Computed values

- carbon-depositing step CCCCC* → CCCC* + C* on aluminum-terminated Al₃Ta(110): r²SCAN+rVV10//rev-vdW-DF2 (remark: not checked against measurements) surface reaction energy ΔE, each adsorbate in its own cell 0.96 eV
- monoclinic HfO₂ (P2₁/c), Os_{Hf}, net spin 0 μB at charge -2 and 1 μB at charge -3: DFT-r2SCAN (remark: a lower electronic state was found; one charge is never the lowest (negative U); one vibration describes it poorly; the carrier changes its orbital on the way; the host also self-traps holes; from an extrapolated curve; such barriers missed their lab check, and real ones can be far lower) classical hole-capture energy barrier from the crossing of the configuration-coordinate curves, initial charge -3 1.33 eV, activation barrier for capture of a hole at charge -3, Marcus model 0.35 eV
- H-covered Ni(110) at a coverage of 5.9 H atoms/nm², starting from the clean surface, 0.68 nm² cell: RPBE//r²SCAN+rVV10 (remark: its electronic state is in doubt; r2SCAN+rVV10 missed its lab check on level shifts) WF 4.38 eV, modification-induced work function change, ΔΦ 0.07 eV
- bare RuAl (110) substrate, surface Al atom (bonded to 6 Ru and 4 Al, and to Al of the adsorbate; 0.1 Å below the adsorbate-free surface's top heavy atom) beside intact adsorbed AlMe2Cl, coverage 1.00 per nm²: RPBE ΔSCF on r²SCAN+rVV10 geometries (remark: its lab check passed, but had no case like this; at best metastable, as a reacted form is lower) Al 2p3/2 binding energy shift relative to the substrate peak 0.13 eV
- ZrO₂ with the monoclinic P21/c structure and dual cation substitution by Gd (6.25%) and Nb (6.25%), stress-free, one quasi-random Zr28Gd2Nb2O64 cell: r²SCAN+rVV10 (remark: not checked against measurements) mean optical dielectric constant 4.96
- gas-phase dissociative ionization e⁻ + HfMeCl2 → HfCl2 + CH3⁺ + 2 e⁻: PBE0-D3(BJ)//ωB97X-D3(BJ) (remark: not checked against measurements) thermochemical threshold Eth(0 K) 13.18 eV
- hexagonal Si₃N₄ (P6₃/m), β-Si3N4-type structure, in shear on (10-10) along [-12-10], other stresses relaxed: DFT-r2SCAN change in volume when sheared to 21% strain -1.9 %, change in volume when sheared to 24.5% strain -2.5 %, change in volume when sheared to 26.2% strain -2.9 %, change in volume when sheared to 26.7% strain -3.1 %
- isolated neutral B–Xe atom pair, lowest electronic state found, relative to the separate atoms: scalar-relativistic MP2 (remark: not checked against measurements) interaction potential at an internuclear distance of 0.15 Å 8902.7 eV, interaction potential at an internuclear distance of 0.25 Å 3250.7 eV, interaction potential at an internuclear distance of 0.3 Å 2146.9 eV, interaction potential at an internuclear distance of 0.35 Å 1496.8 eV, interaction potential at an internuclear distance of 0.4 Å 1089.4 eV, interaction potential at an internuclear distance of 0.45 Å 814.8 eV
- underdense amorphous InGaZnO₄ of density 4.75 g/cm³, O atom (bonded to 1 In, 1 Ga and 2 Zn; 3.32 Å from the defect) at an O vacancy (charge +2; the missing O was bonded to 2 In and 1 Zn; nearest metals In at 2.2 Å, Zn at 2.3 Å, In at 2.4 Å, Ga at 3.2 Å and In at 3.5 Å): HSE06 on r²SCAN geometries (remark: such values missed their lab check; a learned potential made the glass; includes a lasting rearrangement of the glass) C_Q(¹⁷O) 3.38 MHz
- adsorbate-free AlN(101̄0), etch step SF4(g) → 2 F (each on 1 Al) + SF2 (on 1 N) (SF4 breaking its S-F bond), 0.93 nm² cell: RPBE//r²SCAN+rVV10 (remark: not checked against measurements) E(product) − E(separated reactants) -4.77 eV
- Si(111):H (1 H per topmost Si), ordered monolayer of the alkene C4H8 (Si-H* + R-CH=CH2 → Si-CH2CH2R*, R = ethyl): rev-vdW-DF2 (remark: not checked against measurements; a small difference, which magnifies errors) reaction energy ΔEr per molecule inserted into the monolayer (from 3.13 to 3.91 molecules/nm², negative if downhill) -1.7 eV, reaction energy ΔEr per molecule inserted into the monolayer (from 3.91 to 5.21 molecules/nm², negative if downhill) -0.5 eV
- cubic Rh (Fm3̄m), substitutional Mo on the Rh site at the 1/2⟨110⟩ 60° dislocation, Burgers vector 1/2⟨110⟩, line along ⟨110⟩, glide plane (111), one defect per 8.0 Å of line: RPBE on PBEsol geometries (remark: the same calculation in r2SCAN missed its lab check in other metals) defect–dislocation binding energy, positive for attraction 0.20 eV